Computed values

| Compound | Space group | System | Theory | Remark | Result |
|---|---|---|---|---|---|
| CsMoReO7(150) surface | Cmc21 | - | r2SCAN+U+rVV10 | perhaps lowered by a distortion | surface energy 0.33 J/m² |
| TaW2CoB3(170) surface | Cmcm | - | DFT (r2SCAN) | - | vacuum work function 4.42 eV |
| ordered Na0.5Li0.5ZnAs | I-42d | - | DFT (r2SCAN) | - | elastic shear modulus 30 GPa; Young's modulus 76 GPa |
| Cs2NaYBr6(02-21) surface | R-3m | - | DFT (r2SCAN) | - | surface energy 0.17 J/m² |
| NaSi2N3 | Imm2 | - | r2SCAN+rVV10 | - | self-trapping energy E_ST of a hole 0.15 eV; hole polaron level depth (ε_pol − E_VBM) 0.95 eV |
| CuNi14CoTh16N32 | I4 | - | DFT (r2SCAN) | - | cell volume per atom 12.8 Å3/atom |
| Os2ZrSi(100) surface | Fm-3m | - | DFT (r2SCAN) | may be polar | surface energy 2.37 J/m² |
| Zr15GeO32 | P1 | - | hybrid DFT (HSE06) | - | theoretical fundamental gap including spin–orbit effects 5.21 eV |
| Y2NiSn6 | Cmmm | - | DFT (r2SCAN) | - | cell volume per atom 24.2 Å3/atom |
| ZnBeSe2 | I-42d | - | r2SCAN+rVV10 | - | formation energy from the elements -0.88 eV per atom |
| L12 TiPt3 | - | - | DFT (r2SCAN) | - | bulk modulus B_0 259 GPa |
| ordered Mg0.25Hg0.5Cd0.25Se | I-42m | - | r2SCAN+rVV10 | - | elastic shear modulus 14 GPa; Young's modulus 38 GPa |
| CdZn4Be3Se8 | Cmm2 | - | DFT (r2SCAN) | - | formation energy from the elements -0.84 eV per atom |
| Lu2Y2C3(100) surface | I213 | - | HSE06, as a correction to r2SCAN+rVV10 | - | ionisation energy calculated with HSE06 3.32 eV; electron affinity χ calculated with HSE06 2.17 eV |
| Ba2PdO2Cl2 | I4/mmm | - | r2SCAN+rVV10 | - | elastic shear modulus 33 GPa; Young's modulus 86 GPa |
| Cs2CuVTe4 | Fddd | - | r2SCAN+rVV10 | - | theoretical density 4.95 g/cc; ΔE vs. competing phases 7 meV/atom; cohesive energy per atom 3.32 eV per atom |
| Ti7S8 | Amm2 | - | DFT (PBEsol) | - | elastic shear modulus 89 GPa; Young's modulus 214 GPa |
| Pb2MgSe3 | P21/m | - | the study of doping limits (r2SCAN+rVV10, against HSE06's band edges) | - | n-type doping limit (E_CBM − E_F) 0.23 eV; p-type doping limit above the VBM -0.74 eV |
| Mo13S25 | Pmma | - | r2SCAN+D4 | - | formation energy from the elements -0.94 eV per atom |
| NiAs-type RhBi | - | - | DFT (r2SCAN) | - | elastic shear modulus 46 GPa; Young's modulus 124 GPa |
| trigonal hafnium molybdate | P-31c | - | hybrid DFT (HSE06) | - | theoretical energy band gap 4.67 eV |
| Zn2P2S6 (zinc phosphorus trisulfide) | C2/c | - | r2SCAN+rVV10 | - | cell volume per atom 22.2 Å3/atom |
| Rb2MgO2 | Ibam | - | hybrid DFT (HSE06) | - | theoretical energy band gap 3.91 eV |
| full-Heusler Fe2TaAl | Fm-3m | C(i) defect | DFT (r2SCAN) | - | partial atomic volume of a single added C atom 10.9 Å3; net cell magnetic moment change ΔM for one added C atom 2 μ_B |